DFT results

Task: estimate the r²SCAN+rVV10, harmonic result for GeOsSe (P21/c) (element: Ge).
Answer: single-axis r.m.s. atomic displacement √⟨u²⟩ of Ge at T = 298 K (r2SCAN with van der Waals correction) 0.063 angstrom